First-principles data

We ran DFT-LDA on CuPt-ordered In2PAs and found that its bulk modulus is 64 GPa.
When TiNbCl6 (Fm-3m) is calculated with GGA-PBEsol, the volume is 27.0 Å³/atom.